[PET-OMAD-S (machine-learned potential)] La₅Sb₃ (space group P6₃/mcm), antimony-site arsenic, 1/12 substitution: ΔE_sub = -0.3 eV
[PBEsol] Al₅Co₄Ti₃ (space group Pm), titanium-site magnesium (site 3 of 3), 1/6 substitution: ΔE_sub = 1.4 eV
[r2SCAN] cristobalite-type BPO₄ (space group I4̄), boron-site germanium, 1/5 substitution: ΔE_sub = 5.0 eV
[MACE-MPA-0 (machine-learned potential)] InS (space group Pnnm), indium-site cadmium, 1/16 substitution: ΔE_sub = 0.4 eV
[PBEsol] W₂Zr₂C₃ (space group R3m), carbon-site chlorine (site 2 of 3), 1/12 substitution: ΔE_sub = 1.7 eV
[r2SCAN] HfSiC₂ (space group P6₃mc), silicon-site antimony, at a (0001) biaxial strain of +0.8% (ordered structure's axes), site fraction 1/8: ΔE_sub = 2.5 eV
[PBEsol] Al₂GeSiO₇ (space group Cm), silicon-site antimony, 1/4 substitution: ΔE_sub = 6.9 eV
[PBE+D3(BJ)] AgCa (space group Cmcm), silver-site gallium, 1/12 substitution (remark: doubtful: it includes the strain energy of another functional's geometry): ΔE_sub = -0.2 eV
[PBEsol] AuIrTi₆ (space group Pm3̄), gold-site lithium, 1/4 substitution: ΔE_sub = 3.1 eV
[WC] Sc₂InN₃ (space group Amm2), indium-site zinc (site 1 of 2), 1/4 substitution (remark: doubtful: it includes the strain energy of another functional's geometry): ΔE_sub = 0.6 eV
[PBE] V₃Ga₃N₈ (space group P6̄), nitrogen-site oxygen (next to 3 V), 1/16 substitution (remark: doubtful: it includes the strain energy of another functional's geometry): ΔE_sub = -2.1 eV
[LDA] ordered Hf₀.₅Ti₀.₅S₂ (space group P3m1), titanium-site indium, 1/4 substitution (remark: doubtful: it includes the strain energy of another functional's geometry): ΔE_sub = 3.6 eV